Simulation summary

Crystal; Space group; System; Theory; Result
Ti2B3; Cmcm; wavelength: 450, thickness: 10; DFT-PBEsol; "lowest principal plasma energy 3.48 eV; optical reflectance for 450 nm light 51 %; localised surface plasmon Q factor (−ε1/ε2) for 450 nm light 0.00; color coordinate L* 77; a* value -2; CIELAB b* 1"
tetragonal ZrAsS; P4/nmm, no. 129; wavelength: 633, thickness: 10; DFT-PBE; "lowest principal plasma energy 1.16 eV; optical reflectance for 633 nm light 45 %; localised surface plasmon Q factor (−ε1/ε2) for 633 nm light 0.00; color coordinate L* 72; a* value 1; CIELAB b* 1"
tetragonal Li6Zr2Pt4Cd3; I4/mmm, no. 139; wavelength: 633, thickness: 10; DFT-PBEsol; "lowest principal plasma energy 4.17 eV; second-highest principal plasma energy divided by the highest 1; optical reflectance for 633 nm light 65 %; localised surface plasmon Q factor (−ε1/ε2) for 633 nm light 0.72; color coordinate L* 82; a* value 0.00"
hexagonal CaMg3B4; P-6m2, no. 187; wavelength: 633, thickness: 10; DFT-PBEsol; "lowest principal plasma energy 1.43 eV; second-highest principal plasma energy divided by the highest 1; spectral width of the transparent region above the lowest plasmon frequency 0.00 eV; optical reflectance for 633 nm light 66 %; localised surface plasmon Q factor (−ε1/ε2) for 633 nm light 0.00; color coordinate L* 82"